Computed values

According to HSE06+SOC, AgCu2SbSe4 (I-42m) has an intrinsic thermopower at 300 K with a scattering rate proportional to the density of states of -440 μV K⁻¹, an intrinsic thermopower at 600 K with a scattering rate proportional to the density of states of -211 μV K⁻¹ and an intrinsic thermopower at 900 K with a scattering rate proportional to the density of states of -146 μV K⁻¹.